First-principles data

CdMg7S5Se3 (space group P3m1) was studied in r2SCAN, where its ΔHf equals -1.47 eV/atom. Within r2SCAN, Hf2Ga3 (space group Cmcm) is found to have a density of 10.64 g/cm3. Sr5Te4Se (space group C2/m, no. 12) was studied in r2SCAN, where its calculated band gap Eg equals 2.16 eV. Within rSCAN, HfZrSbP (space group P-6m2, no. 187) is found to have a density of states N(E) averaged over approximately EF ± 0.2 eV of 0.228 states/eV per atom. Within HSE06, Pd6Ag2B (space group Fm-3m) is found to have a calculated band gap Eg of 0.00 eV. Within LDA, NaVS2 (space group R3m) (-2% uniaxial strain along [11-20]) (remark: not the ground state) is found to have a density of states N(E) averaged over approximately EF ± 0.2 eV of 0.961 states/eV per atom, a mean carrier speed at the Fermi energy of 0.970 10⁵ m/s, a spin polarization around the Fermi energy of 96.52 % and a largest atomic spin magnetic moment of 2.129 μ_B. Within HSE06, MoAsP (space group Pca21, no. 29) (+1% biaxial strain in the (001) plane) is found to have a volume of 15.7 Å³ per atom. Within r2SCAN+rVV10, Pt2Ni3Pb4 (space group P3m1, no. 156) (on the lattice of Pt2Ni3Sn4) is found to have a density of states N(E) averaged over approximately EF ± 0.2 eV of 0.448 states/eV per atom. CeY3Rh4P4 (space group C2, no. 5) (+1% biaxial strain in the (001) plane) was studied in HSE06, where its calculated band gap Eg equals 0.00 eV. Rh5PtNi4 (space group P3m1, no. 156) (-3.6% uniaxial strain along [0001], other dimensions held) was studied in HSE12 (remark: doubtful: the cells may be in different spin or electronic states, so their differences needn't come from the stated change), where its density of states N(E) averaged over approximately EF ± 0.2 eV equals 0.304 states/eV per atom, its spin polarization around the Fermi energy equals -13.92 % and its largest atomic spin magnetic moment equals 1.504 μ_B. Within optPBE-vdW, Zn2Ni12CuAg (space group Cmmm, no. 65) is found to have a total magnetic moment per atom of 0.29 μB/atom. MnIr3 (space group I4/mmm) (spins parallel) was studied in PBEsol, where its total magnetic moment per atom equals 0.53 μB/atom.